First-principles data

Compound & Symmetry & Case & Functional & Remark & Work function φ [eV] \\
\hline
1T-TiSSe & P3m1 & sheet, 2 layers & DFT (LDA) & doubtful & 5.70 \\
full-Heusler MnNi$_{2}$Sn & - & (110) surface, 6.3 Å slab & DFT-r2SCAN & - & 4.58 \\